crystal	space group	system	method	remark	result
(010)-oriented intermetallic ScZrZn2 surface	Cmcm, orthorhombic	4.7 Å film	DFT (LDA)	doubtful: it includes the strain energy of another functional's geometry	surface energy per unit area 1.62 J/m^2
intermetallic VNiGa	P6_3/mmc, hexagonal	neutral Ga vacancy (Vac_Ga), 36-atom cell, from the pure elements	r2SCAN+rVV10	-	E_f 1.36 eV
(100)-oriented intermetallic CaLa2Ni2 surface	Cmmm, orthorhombic	6.2 Å film	PET-OMat-S (machine-learned potential)	-	surface energy per unit area 0.65 J/m^2
RuPd2NiGe2	P42/nmc	(100) surface, 7.3 Å film	DFT-PBEsol	-	density of states within about 0.2 eV of the Fermi energy 0.635 states/eV per atom
(001)-oriented intermetallic ScPdIn2 surface	Cmcm, orthorhombic	14.5 Å film	HSE12s	doubtful: it includes the strain energy of another functional's geometry	surface energy per unit area 1.34 J/m^2
barium zinc oxide (BaZnO2)	Pna2_1, orthorhombic	(100)-oriented surface, 9.5 Å film	DFT-PBEsol	-	surface energy per unit area 0.49 J/m^2
potassium iron oxide (K6Fe2O5)	Cm, monoclinic	neutral O vacancy (V_O) (site 3 of 3), 26-atom cell	DFT-PBEsol	-	net magnetic moment of the simulation cell (spin only) 2 μB; largest local magnetic moment (spin contribution) 3.025 μB
molybdenum vanadium tin sulfide (Mo2VSnS8)	Imm2, orthorhombic	-	r2SCAN+D3(BJ)	-	E_f -0.78 eV atom⁻¹